ωB97M-V//ωB97X-D3(BJ) run on gas-phase dissociation Hf(EtCp)(NMe2) → Hf(EtCp) + NMe2 (remark: not checked against measurements; spin-contaminated) finished: bond dissociation energy at 0 K = 3.87 eV
DFT-HSE06 run on zinc blende GeSi, nitrogen interstitial (remark: a lower state may be missing; this method missed its lab check on levels) finished: zero phonon line (hole capture at charge -1) = 0.62 eV, relaxation energy (hole capture at charge -1) = 0.30 eV, mean phonon energy (hole capture at charge -1) = 35 meV, lower bound on the Huang Rhys factor (hole capture at charge -1) = 8.6, classical barrier to nonradiative capture (hole capture at charge -1) = 0.09 eV, emission peak if radiative (hole capture at charge -1) = 0.32 eV
PBEsol on rescaled r2SCAN geometries run on aluminium (No. 225), suspended (111)-oriented film, 1.84 nm in thickness,, 8 atomic layers, 300 K, current along [1-21] (remark: not checked against measurements) finished: ballistic conductance per width = 30.2 G₀/nm, ballistic conductance per cross-sectional area = 1.26 ×10¹⁵ S/m², ratio to the bulk's ballistic conductance per area = 0.842, ratio to the bulk's conductivity (at the same constant relaxation time) = 0.692
LAK + Landauer transport run on Al-terminated θ-CuAl2(110) / 4 atomic planes of Mo2N (fcc metal with ordered N in half of its octahedral holes)(001) / Al-terminated θ-CuAl2(110) junction, listed from the bottom up, matched at 5:6:5 surface cells, strained by up to 3.2%, each crystal's close-packed rows turned from the last one's by 16° then 16° (remark: the same calculation in r2SCAN missed its lab check on sharp joins of pure metals; an idealized interface; may not be converged; a lower structure may exist) finished: specific resistance = 3.52 fΩ m², mean electron reflection probability = 75.5 %, Landauer conductance per area = 0.2144 ×10¹⁵ S/m²
r2SCAN-D4/SMD//B3LYP-D4 run on rupture of the Si–N bond of Si(NHSiH3)2(OH)-NHSiH3 (a molecular model of silicon nitride) by the OH⁻ anion together with the N(CH3)4⁺ cation in water, 3 further explicit waters, etchant at 1 mol/L, its parts already together, associative path (remark: this method missed its lab check) finished: Gibbs energy of the reactant complex relative to the separated reactants (25 °C) = -17.9 kJ/mol, Gibbs energy of the first transition state relative to the separated reactants (Si-O forms, 25 °C) = 39.8 kJ/mol, Gibbs energy of the first intermediate relative to the separated reactants (adduct, 25 °C) = 15.5 kJ/mol, Gibbs energy of the second transition state relative to the separated reactants (H transfer, 25 °C) = 37.0 kJ/mol, Gibbs energy of the second intermediate relative to the separated reactants (adduct, 25 °C) = 37.3 kJ/mol, Gibbs energy of the product complex relative to the separated reactants (25 °C) = -46.1 kJ/mol
HSE06 on r2SCAN geometries run on amorphous In-Ga oxide (In:Ga = 1:5), O atom (bonded to 3 Ga; 2.42 Å from the defect) at interstitial H (charge -1; as H on metal; nearest metals Ga at 1.7 Å, Ga at 1.8 Å, Ga at 2.3 Å, Ga at 2.8 Å and In at 3.3 Å) (remark: such values missed their lab check; a learned potential made the glass; usually not the lowest form at this charge) finished: quadrupole coupling C_Q of ¹⁷O = 5.47 MHz
rev-vdW-DF2 run on CHCHCHCHC adsorbed on the W(110) surface finished: net Bader charge on the adsorbate = -1.84 e, work function change on adsorption (one adsorbate per 1.14 nm²) = -0.49 eV, highest harmonic wavenumber of the adsorbate = 3056 cm-1
RPBE//rev-vdW-DF2 run on tungsten silicide (102) surface (No. 139), outer planes as cut: W/Si/Si/W at depths of 0.0/0.4/0.8/1.2 Å, axes: 3.2 × 3.2 × 7.9 Å (remark: not checked against measurements) finished: work function = 4.00 eV [experimental value: WSi2 (I4/mmm): work function = 4.62 eV]
HSE06-D3(BJ)//r2SCAN+rVV10 run on non-crystalline Al2O3 with 7.2 surface OH groups per square nanometer, reaction O-H* + MoO2Cl2 → O-MoO2Cl* + HCl at a full inhibitor layer of butyltrihydroxysilane (bound by Si(nBu)(OH)3 + OH* → SiC4H11O3* + H2O; 3.6 per nm²), less one molecule per cell,, 1.11 nm² cell (remark: not checked against measurements; one patch of a glass that a learned potential made; the slab has a lower form) finished: reaction energy (from the separated reactants to the adsorbed products) = -0.88 eV
transition-state theory on optB88-vdW//r2SCAN+rVV10 run on non-crystalline SiO2 with 4.1 surface OH groups per square nanometer, reaction O-H* + RuO4 → O-RuO3(OH)* at a full inhibitor layer of (dimethylamino)trimethylsilane (bound by SiMe3(NMe2) + H* → SiC3H9* + C2H7N; 2.8 per nm²), less one molecule per cell,, 1.45 nm² cell, gas at 10 Pa (remark: not checked against measurements; one patch of a glass that a learned potential made; the product can fall back, so it assumes a further step that takes 1 s; the slab has a lower form; with estimated vibrations) finished: log10 of the net rate per site in s⁻¹, ignoring competing reactions (150 °C) = -20.2, log10 of the net rate per site in s⁻¹, ignoring competing reactions (250 °C) = -18.7, log10 of the net rate per site in s⁻¹, ignoring competing reactions (350 °C) = -17.6
ωB97M-V//r2SCAN+rVV10 run on Si(100)-(2×1) with H-Si-Si-H surface dimers (one H per dimer atom), Si2H6 adsorbed, 1.18 nm² cell (remark: not checked against measurements) finished: molecular adsorption energy (negative if bound) = -0.50 eV
DFT-HSE06 run on rock salt magnesium monoxide, magnesium divacancy (V_Mg–V_Mg), charge -2, spin 1, about D2h symmetry, nucleus: O with 6 Mg at 2.09 to 2.16 Å, 2.68 Å from the atom with the most spin, mean of 2 alike finished: principal ¹⁷O hyperfine value (smallest in size) = -0.50 MHz, principal ¹⁷O hyperfine value (middle in size) = -0.51 MHz, principal ¹⁷O hyperfine value (largest in size) = -26.9 MHz, core-polarization part of the isotropic ¹⁷O hyperfine coupling = 7.35 MHz